formula; symmetry; system; functional; result
ScNi4P3; P4/mmm; (1 0 2)-oriented surface; the study of adsorption in HSE06 (starting from r²SCAN's structures); "energy of hydrogen adsorption with the Heyd–Scuseria–Ernzerhof (HSE06) functional 0.316 eV; CO adsorption energy (HSE06) -1.22 eV; difference in adsorption energy (H minus CO) at the HSE06 level 1.54 eV"
CdInSbTe; R3m; (11-20) surface; the study of adsorption in HSE06 (starting from r²SCAN's structures); energy of hydrogen adsorption with the Heyd–Scuseria–Ernzerhof (HSE06) functional 0.73 eV
spinel trinickel tetrasulfide; -; (1 0 0)-oriented surface; the study of adsorption in HSE06 (starting from r²SCAN's structures); "energy of hydrogen adsorption with the Heyd–Scuseria–Ernzerhof (HSE06) functional -0.56 eV; CO adsorption energy (HSE06) -0.015 eV; difference in adsorption energy (H minus CO) at the HSE06 level -0.54 eV"
HfZrSb; Pnma; (2 1 0)-oriented surface; the study of adsorption in HSE06 (starting from r²SCAN's structures); energy of hydrogen adsorption with the Heyd–Scuseria–Ernzerhof (HSE06) functional -1.437 eV
copper silver sulfide; Cmcm; (1 3 0)-oriented surface; the study of adsorption in HSE06 (starting from r²SCAN's structures); energy of hydrogen adsorption with the Heyd–Scuseria–Ernzerhof (HSE06) functional 1.11 eV
CuPt-ordered GaAlAs2; -; (11-20)-oriented surface; the study of adsorption in HSE06 (starting from r²SCAN's structures); energy of hydrogen adsorption with the Heyd–Scuseria–Ernzerhof (HSE06) functional 0.67 eV
AgAl3As2Se2; P-4m2; (0 0 1)-oriented surface; the study of adsorption in HSE06 (starting from r²SCAN's structures); energy of hydrogen adsorption with the Heyd–Scuseria–Ernzerhof (HSE06) functional 1.57 eV
AlTi2V2N3; P6_3/mmc; (10-10)-oriented surface; the study of adsorption in HSE06 (starting from r²SCAN's structures); "energy of hydrogen adsorption with the Heyd–Scuseria–Ernzerhof (HSE06) functional -0.67 eV; energy of chlorine adsorption with the Heyd–Scuseria–Ernzerhof (HSE06) functional -1.68 eV; E_ads(H) − E_ads(Cl) (HSE06) 1.01 eV"